Calculated properties

optB86b-vdW run on ordered MoTe₀.₅Se₁.₅ (P3m1) finished: V/N = 21.6 Å³/atom